DFT results

Q: What does RPBE//rev-vdW-DF2 give for the reaction cyclo[C(CH2CH3)CH2CH2CH2CH2]* → cyclo[C(CH2CH3)CH2CH2CH2CH]* + H* on Ru/Si-terminated CsCl-type RuSi(110)?
A: The transition-state energy relative to the adsorbed reactant is 0.12 eV.

Task: estimate the rev-vdW-DF2 with spin-orbit coupling result for a 6-layer stack of BN in Ab Bc Ca Ab Bc Ca stacking (atomic planes listed from the bottom, A/B/C for anions and a/b/c for cations) (remark: not checked against measurements).
Answer: VBM energy at K with the top-side vacuum level set to zero -5.339 eV, VBM weight on layer 1 from the bottom 100 %, VBM weight on layer 2 from the bottom 0.00 %, VBM weight on layer 3 from the bottom 0.00 %, VBM weight on layer 4 from the bottom 0.00 % and VBM weight on layer 5 from the bottom 0.00 %

Q: What does r²SCAN+rVV10 give for the reaction O-H* + Ru(cymene)(chd) → O-Ru(chd)(cymene·H)* (Ru(cymene)(chd) = (1,3-cyclohexadiene)(p-cymene)ruthenium) on Cu$_2$O(100) with 5.6×10¹⁴ cm⁻² bridging OH (copper native oxide model) (in-plane cell area 1.43 nm²)?
A: The Bader partial charge on the reacting O atom in the transition-state structure is -1.11 e, the Bader partial charge on the reacting H atom in the transition-state structure is 0.34 e, the Bader partial charge on the reacting Ru atom in the transition-state structure is 0.77 e and the Bader partial charge on the reacting C atom in the transition-state structure is -0.14 e.

Q: What does r²SCAN+rVV10 give for a surface Al atom (bonded to 6 Ru and Al, and to O of the adsorbate; 0.1 Å above the adsorbate-free surface's top heavy atom; one of 2 alike) beside intact adsorbed Si(OEt)4 on bare RuAl(110) (coverage 1.00 per nm²) (remark: at best metastable, as a reacted form is lower)?
A: The shortest Al-Ru bond distance is 2.59 Å, the largest bond length d(Al–Ru) is 2.66 Å, the Al-Al bond distance is 2.94 Å and the surface–adsorbate Al–O bond length is 1.89 Å.